First-principles data

According to PBEsol on r2SCAN geometries, iron impurity atoms dissolved in rhenium (Re) [#194] (remark: the same calculation in r2SCAN missed its lab check on differences between solutes) has an equilibrium activation energy of diffusion by vacancies, from its most stable site of 5.20 eV. According to PBEsol on r2SCAN geometries, dissolved Ni in Os [P63/mmc] (remark: the same calculation in r2SCAN missed its lab check on differences between solutes) has an equilibrium activation energy of diffusion by vacancies, from its most stable site of 6.12 eV. According to RPBE on r2SCAN geometries, beryllium impurity atoms dissolved in ruthenium (Ru) [#194] (remark: the same calculation in r2SCAN missed its lab check on differences between solutes) has an equilibrium activation energy of diffusion by vacancies, from its most stable site of 3.97 eV. According to PBEsol on r2SCAN geometries, dissolved Hf in Nb [Im-3m] (remark: the same calculation in r2SCAN missed its lab check on differences between solutes) has an equilibrium activation energy of diffusion by vacancies, from its most stable site of 3.15 eV.